Simulation summary

Calculations on a two-dimensional (2D) nanosheet of orthorhombic antimony triselenide in Pnma, orthorhombic (layer count 4) with hybrid DFT (HSE06) yield an electron affinity χ of 4.1 eV. As measured, Sb2Se3 (Pnma) has an electron affinity of 4.15 eV.
Calculations on a neutral B interstitial defect in B20 cobalt monosilicide in P2_13, cubic (supercell size: 32 atoms) with DFT (LDA) yield a calculated E_LUMO − E_HOMO of 0.000 eV.
With DFT (LDA), we obtain for the trigonal CdHgSe2(11-20) surface in P3m1, trigonal (film thickness 6.6 Å) an electron affinity χ of 4.7 eV.
With DFT-PBEsol, we obtain for Si at the B position (site 2 of 4) in monoclinic InAlB4N6 in Cm, monoclinic (sublattice concentration 1/12) a maximum spin magnetic moment on a single atom of 0.056 Bohr magnetons.
With rev-vdW-DF2, we obtain for the neutral Pb vacancy in rhombohedral PbSnSeTe in R3m, rhombohedral (28-atom supercell, referenced to the pure elements) a formation enthalpy of 1.9 eV.
With DFT-PBE, we obtain for the rhombohedral HfTaSi2(11-20) surface in R-3m, rhombohedral (film thickness 3.7 Å) (remark: doubtful: it includes the strain energy of another functional's geometry) a surface energy per unit area of 1.8 J/m².
With DFT-PBE, we obtain for luzonite-type InGa3As4 a unit cell dimension a of 5.864 Å, a theoretical density of 5.135 g/cc, an average nearest-neighbour interatomic distance of 2.525 Å and an average distance between Ga and its 4 nearest neighbours of 2.510 Å.
With HSE06@PBE, we obtain for rhombohedral boron carbide a calculated largest spacing between adjacent energy levels near the Fermi level of 2.642 eV and a calculated E_LUMO − E_HOMO of 2.642 eV. In the lab, it shows a band gap of 2.0 eV (icosahedral).